Computed values

Formula, Functional, Remark, Shortest bond from adsorbate C to surface Rh [Å], Shortest bond from adsorbate I to surface Rh [Å], Longest C-H bond length within the adsorbate [Å], C-C bond length within the adsorbate [Å], C-I bond length within the adsorbate [Å]
CH2CHI adsorbed on Rh(111), rev-vdW-DF2, "some starts fell apart, so it may be short-lived", 2.00, 2.65, 1.10, 1.42, 2.30